amorphous InGaZnO4 of low density (5.53 g/cm³), Ga atom (bonded to 5 O at 1.83 to 1.98 Å), defect-free, quenched sample 5 / HSE06 on r2SCAN geometries (remark: such values missed their lab check; a learned potential made the glass) / C_Q(⁷¹Ga) -7.2 MHz